First-principles data

| Compound | Symmetry | Method | Free-carrier plasma energy without interband screening [eV] | Lowest bare plasma energy over all polarisations [eV] | Lowest plasmon energy [eV] | Opaque-surface solar absorptance α<sub>sol</sub> [%] | Luminous transmittance of a 10 nm thick film [%] | Energy width ΔE of the hyperbolic window [eV] |
|---|---|---|---|---|---|---|---|---|
| orthorhombic Y<sub>2</sub>PtSi<sub>3</sub> | Imm2 | r2SCAN meta-GGA | 3.77 | 3.45 | 15.18 | 47 | 28 | 0.00 |